Calculated properties

Within r²SCAN+rVV10, monoclinic KSbS<sub>2</sub> in #14 is found to have a formation energy of -0.84 eV per atom.
Within r²SCAN+rVV10, orthorhombic Na<sub>2</sub>TiS<sub>3</sub> in #44 is found to have a formation energy of -1.49 eV per atom.
Within DFT (r2SCAN), hexagonal Zr<sub>2</sub>AlB<sub>2</sub> in #187 is found to have a formation energy of -0.78 eV per atom.
Ca3Cu2(CN2)N2 in P-4m2 was studied in DFT (r2SCAN), where its formation energy equals -0.71 eV per atom.